## Fe5Pb (P-3m1, No. 164), treated as non-magnetic
PBEsol results
density of states within about 0.2 eV of the Fermi level: 1.932 states/eV per atom
energy relative to the ferromagnetic start: 337.0 meV per Fe atom

## Y3AlTe6 (R-3), at 2 GPa
LC-ωPBE results
calculated band gap: 4.95 eV

## CaCoH6Na (F-43m, No. 216), with the lattice vectors of NaSrCoH6
B3PW91 results
calculated smallest direct gap: 4.524 eV

## Mg2PbSeTe2 (P3m1, No. 156)
PBEsol results
mean electron effective mass: 0.57 m_e

## NiIr2Se4 (C2/m), -2.4% uniaxial strain along [001]
r2SCAN results
volume: 18.2 Å³/atom

## A15 SnTa3
LDA results
density of states within about 0.2 eV of the Fermi level: 1.080 states/eV per atom

## FeO6Sc2V (R3, No. 146), under biaxial strain of -0.8% in the (0001) plane
HSE06 results
largest spin moment on one atom: 4.132 μB
energy relative to the unstrained cell: 1.712 meV/atom
mean in-plane stress, positive in tension: -3.190 GPa

## BaNa6As (R-3m), on the lattice of BaNa6Sb
WC results
density of states within about 0.2 eV of the Fermi level: 0.446 states/eV per atom